We ran GGA-PBEsol on a nanosheet of ordered HfSe0.75Te1.25 and found that its electronic DOS in a window of about ±0.2 eV centered on the Fermi energy is 0.264 states/eV per atom.
We ran rVV10 on Ti3HfCN3 (P4/mmm, #123) and found that its electronic DOS in a window of about ±0.2 eV centered on the Fermi energy is 0.395 states/eV per atom.
When ZnLi7 (Fm-3m, #225) is calculated with rVV10, the electronic DOS in a window of about ±0.2 eV centered on the Fermi energy is 0.469 states/eV per atom.
We ran WC on PdSn4 (Ccce) (+3% biaxial strain in the (001) plane) (remark: doubtful) and found that its electronic DOS in a window of about ±0.2 eV centered on the Fermi energy is 0.381 states/eV per atom.
When Ti3V2N4 (C2/m) (at 4 GPa) is calculated with r²SCAN, the electronic DOS in a window of about ±0.2 eV centered on the Fermi energy is 0.266 states/eV per atom, the Hill-averaged shear modulus G_H is 168.9 GPa, the E_Hill is 420.6 GPa, the Voigt-Reuss-Hill Poisson ratio ν_VRH is 0.245, the longitudinal sound speed in the polycrystalline material is 9.398 km/s and the polycrystalline transverse sound velocity is 5.460 km/s.
We ran LDA+SOC on Ta2Mn3Al (P4/mmm, #123) and found that its electronic DOS in a window of about ±0.2 eV centered on the Fermi energy is 1.088 states/eV per atom, its largest atomic spin magnetic moment is 0.687 μB and its largest magnitude of the atomic orbital moment μ_L is 0.046 μB.
When ZrTaRu2 (P4/mmm) (-1.2% uniaxial strain along [100]) is calculated with GGA-PBEsol, the electronic DOS in a window of about ±0.2 eV centered on the Fermi energy is 0.812 states/eV per atom, the mean carrier speed at the Fermi energy is 3.500 10⁵ m/s, the ΔE vs. the undeformed cell is 1.991 meV atom⁻¹ and the uniaxial stress (tension positive) is -3.273 GPa.
When MoReS4 (P-6m2, #187) is calculated with rev-vdW-DF2, the electronic DOS in a window of about ±0.2 eV centered on the Fermi energy is 0.590 states/eV per atom, the DOS spin polarization near E_F is 8.97 % and the largest atomic spin magnetic moment is 0.239 μB.
When ordered Mg0.875Zn0.125 (P-6m2, #187) (under uniaxial strain of +1% in the [1-100] direction) is calculated with LDA (remark: doubtful), the electronic DOS in a window of about ±0.2 eV centered on the Fermi energy is 0.296 states/eV per atom.
When BaSr2CdSb2O (I4mm, #107) is calculated with v2-sregTM, the electronic DOS in a window of about ±0.2 eV centered on the Fermi energy is 0.155 states/eV per atom.
When NpPSe (P4/nmm, #129) is calculated with LDA, the electronic DOS in a window of about ±0.2 eV centered on the Fermi energy is 2.169 states/eV per atom, the DOS spin polarization near E_F is 88.86 % and the largest atomic spin magnetic moment is 3.108 μB.
When CaMnRhP2 (I-4m2) is calculated with LDA, the electronic DOS in a window of about ±0.2 eV centered on the Fermi energy is 0.427 states/eV per atom.